DFT results

| Crystal | Symmetry | Case | Functional | Remark | Result | measured |
|---|---|---|---|---|---|---|
| Al₂Ta₃C₅ | C2/m | - | PET-MAD-S 1.6 (machine-learned potential) | - | softest optical mode frequency at q = 0 (negative if unstable) 141.0 cm⁻¹ | - |
| Nb₄VN₅ | I4/mmm | - | MACE-MPA-0 (machine-learned potential) | - | softest optical mode frequency at q = 0 (negative if unstable) -77.21 cm⁻¹ | - |
| PdPtSi | P-62m | - | DFT-PBE | - | softest optical mode frequency at q = 0 (negative if unstable) 49.77 cm⁻¹ | - |
| carbon | - | sheet, -1% in-plane uniaxial strain perpendicular to the shortest lattice vector | PET-OMAD-S (machine-learned potential) | - | softest optical mode frequency at q = 0 (negative if unstable) 871.4 cm⁻¹ | - |
| tetragonal strontium titanium trioxide | - | -1.2% isotropic strain within the (001) plane | DFT-PBE | - | softest optical mode frequency at q = 0 (negative if unstable) -163.9 cm⁻¹; average high-frequency dielectric constant 6.327; long-wavelength refractive index n∞ averaged over polarisation directions 2.515 | unstrained SrTiO3 (Pm-3m): electronic permittivity = 6.2 (square of refractive index); unstrained SrTiO3 (cubic, Pm-3m): refractive index = 2.4082 (at 589 nm) |
| HgMg2SeTe2 | P3m1 | - | DFT-PBEsol | - | softest optical mode frequency at q = 0 (negative if unstable) 23.97 cm⁻¹ | - |
| InGa₃As₄ | Amm2 | +1.5% isotropic strain within the (001) plane | DFT-r2SCAN | - | softest optical mode frequency at q = 0 (negative if unstable) 53.43 cm⁻¹ | - |
| Cd2AsCl | R3m | +1.6% biaxial strain in the (0001) plane | WC | - | softest optical mode frequency at q = 0 (negative if unstable) 12.54 cm⁻¹ | - |
| WSeTe | - | sheet, in-plane εxx = εyy = +4.5% | DFT-PBE | - | softest optical mode frequency at q = 0 (negative if unstable) 131.9 cm⁻¹ | - |
| AgCrSe2 | R3m | - | DFT-PBE | - | softest optical mode frequency at q = 0 (negative if unstable) 40.90 cm⁻¹ | - |
| Zr₅SiN₈ | F-43m | - | DFT-PBE | - | softest optical mode frequency at q = 0 (negative if unstable) 30.44 cm⁻¹; extraordinary minus ordinary refractive index 0.000 | - |
| alpha-strontium disilicide | - | (111) plane strained biaxially by -4.5%, remaining dimensions unchanged | DFT-r2SCAN | - | softest optical mode frequency at q = 0 (negative if unstable) 72.08 cm⁻¹ | - |
| delafossite LuAgO₂ | - | +1.5% [11-20] uniaxial strain | PET-OMat-S (machine-learned potential) | - | softest optical mode frequency at q = 0 (negative if unstable) 73.98 cm⁻¹ | - |
| AgCuGa₂O₄ | P-6m2 | - | MACE-MPA-0 (machine-learned potential) | - | softest optical mode frequency at q = 0 (negative if unstable) 47.19 cm⁻¹ | - |
| defect chalcopyrite HgAl₂Se₄ | - | -1.5% isotropic strain within the (110) plane | DFT-PBEsol | - | softest optical mode frequency at q = 0 (negative if unstable) 48.97 cm⁻¹; average high-frequency dielectric constant 7.579; long-wavelength refractive index n∞ averaged over polarisation directions 2.753 | - |
| MoW4Ge3Si7 | Cm | - | PET-OMat-S (machine-learned potential) | - | softest optical mode frequency at q = 0 (negative if unstable) 102.3 cm⁻¹ | - |
| TaTiSi2 | Cmmm | -2% biaxial strain in the (001) plane | PET-OMat-S (machine-learned potential) | - | softest optical mode frequency at q = 0 (negative if unstable) -45.59 cm⁻¹ | - |
| Al2NiAg | R3m | - | EAM (force field) | doubtful: it relaxed to a cell whose proportions differ from the given one's by over 8% | softest optical mode frequency at q = 0 (negative if unstable) 73.43 cm⁻¹ | - |
| Sc₂GaAl₂N₅ | R-3m | lattice fixed to that of Sc₂InAl₂N₅ | DFT-PBEsol | - | softest optical mode frequency at q = 0 (negative if unstable) 81.29 cm⁻¹; average high-frequency dielectric constant 8.774; long-wavelength refractive index n∞ averaged over polarisation directions 2.962 | - |
| TaMo₃N₂ | C2/m | - | PET-OMat-S (machine-learned potential) | - | softest optical mode frequency at q = 0 (negative if unstable) 79.81 cm⁻¹ | - |
| half-Heusler HfPtGe | - | - | PET-OMat-S+D3(BJ) (machine-learned potential) | - | softest optical mode frequency at q = 0 (negative if unstable) 169.1 cm⁻¹ | - |
| Ni₄CdGe | P-6m2 | - | PET-OMat-S (machine-learned potential) | - | softest optical mode frequency at q = 0 (negative if unstable) -67.19 cm⁻¹ | - |
| bismuth sesquioxide | R-3c | lattice fixed to that of Tl₂O₃ | SevenNet-0 (machine-learned potential) | - | softest optical mode frequency at q = 0 (negative if unstable) -47.36 cm⁻¹ | - |
| HfTaTi2Si4 | Pm | - | PET-OMAD-S (machine-learned potential) | - | softest optical mode frequency at q = 0 (negative if unstable) 118.9 cm⁻¹ | - |